DFT results

formula, space group, functional, remark, formation energy per atom [eV per atom]
CuAlSiTe4, "I-4, No. 82", WC, doubtful: it includes the strain energy of another functional's geometry, -0.2
Ni3Rh3Al2, "Pmmm, No. 47", r²SCAN, -, -0.5